Calculated properties

HfBCl [P-3m1, #164] by DFT (r2SCAN) → ρph(300 K) along the best-conducting direction (r2SCAN) 21.05 uOhm cm, ρ_max/ρ_min over crystal directions in r2SCAN 123.31, phonon contribution to the resistivity at 77 K (Ziman formula, r2SCAN meta-GGA) 4.05 uOhm cm, relative temperature coefficient of the electron-phonon resistivity, d(ln ρ)/dT, at room temperature 0.42 % per K, Drude momentum relaxation time at room temperature calculated with r²SCAN 12.9 fs, r2SCAN plasma frequency 3.48 eV
PaGe [Fm-3m, #225] by DFT (r2SCAN) → ρph(300 K) along the best-conducting direction (r2SCAN) 18.92 uOhm cm, ρ_max/ρ_min over crystal directions in r2SCAN 1, phonon contribution to the resistivity at 77 K (Ziman formula, r2SCAN meta-GGA) 3.37 uOhm cm, temperature coefficient of the phonon-limited resistivity at room temperature in r2SCAN 0.35 % per K, Drude momentum relaxation time at room temperature calculated with r²SCAN 23.4 fs, r2SCAN plasma frequency 3.33 eV